DFT results

r2SCAN gives Ni3Au2Zn3 (P-4m2) (+1.5% [001] uniaxial strain, lateral dimensions fixed) a mean nearest-neighbour (NN) spacing of 2.637 Å, a shortest bond length from Au to its first coordination sphere of 2.629 Å and a longest center-to-vertex distance in the Au coordination polyhedron of 2.726 Å. PBEsol predicts that AuGaO2 (P6_3/mmc) (cell parameters taken from AgGaO2) has a mean nearest-neighbour (NN) spacing of 2.017 Å and an avg. NN distance at the Au site (2 neighbors) of 2.082 Å.